| compound | space group | functional | remark | highest zone-center phonon frequency [cm⁻¹] |
|---|---|---|---|---|
| Cu2InGaSe4 | I-42m | r²SCAN | without LO-TO splitting | 251 |